{"formula": "Lu2O2S", "sg": "P-3m1", "xc": "DFT (r2SCAN)", "remark": "without LO-TO splitting", "highest phonon wavenumber at q = 0 (without LO–TO splitting) [cm-1]": 486}
{"formula": "Y6MnTe2", "sg": "P-62m", "xc": "DFT (r2SCAN)", "magnetic moment [μB/atom]": 0.07}
{"formula": "Cs4MgF6", "sg": "R-3c", "xc": "hybrid DFT (HSE06)", "calculated E_g^dir [eV]": 7.22, "calculated band gap including spin-orbit coupling [eV]": 7.20}
{"formula": "Gd3AlO6", "sg": "Cmc21", "xc": "DFT (r2SCAN)", "lowest optical phonon frequency at Γ [cm-1]": 73}